Task: estimate the HSE06 hybrid DFT result for Rb2C2O4 (Pbam).
Answer: calculated band gap 4.75 eV

Task: estimate the HSE06+D3 result for Sn2IF3 (Pmmn).
Answer: calculated band gap 3.25 eV

Task: estimate the HSE06 hybrid DFT result for Ba3Pt3F16 (P-1).
Answer: calculated band gap 3.01 eV

Task: estimate the r2SCAN meta-GGA result for Fe2RhB (Cmcm).
Answer: calculated band gap 0.00 eV